columbite titania, ε<sub>biax</sub> = +2% in the (100) plane, all other strains zero by PET-MAD-S 1.6 (machine-learned potential) => energy relative to the unstrained cell 11.18 meV/atom, mean in-plane stress, positive in tension 8.468 GPa
As<sub>2</sub>BGa (R3m), ε<sub>biax</sub> = +2% in the (10-10) plane, all other strains zero by DFT-PBEsol => energy relative to the unstrained cell 10.06 meV/atom, mean in-plane stress, positive in tension 4.373 GPa
MgO<sub>2</sub>Zn (R3m), (0001) in-plane biaxial strain of +1% by MACE-MPA-0 (machine-learned potential) => energy relative to the unstrained cell 1.835 meV/atom, mean in-plane stress, positive in tension 2.360 GPa
CdS<sub>2</sub>Zn (P-4m2), ε<sub>biax</sub> = -4.5% in the (001) plane, all other strains zero by DFT-PBE => energy relative to the unstrained cell 43.55 meV/atom, mean in-plane stress, positive in tension -7.102 GPa